First-principles data

Q: What does LDA give for Ti3Nb2Al2 (R-3m)?
A: The average DOS within approximately ±0.2 eV of the Fermi level is 1.219 states/eV per atom.